Within rev-vdW-DF2, the band of the antisymmetric Si-O stretch of O bonded to two Si (one mode per cell) at the reacting site after the step O-H* + SiMe3Cl → O-SiMe2Cl* + CH4 on SiO<sub>2</sub> (amorphous, surface OH: 4.1 nm⁻²) (1.5 nm² supercell) (remark: one small patch, and a learned potential made the glass; the product may have lower forms) is found to have an average bond length for the stretching mode of 1.628 angstrom.

Within rev-vdW-DF2, the band of the Hf-O stretch of O bonded to Hf and Si (mixed with the motion of the slab's own bonds; Si-O stretch of O bonded to Hf and Si; one mode per cell) at the reacting site after the step O-H* + HfCl4 → O-HfCl3* + HCl on (OH + H)/Si(100)-(2×1) with one pair on every dimer and all pairs oriented alike along the row (1.2 nm² supercell) (remark: the product may have lower forms) is found to have an average bond length for the stretching mode of 1.928 angstrom.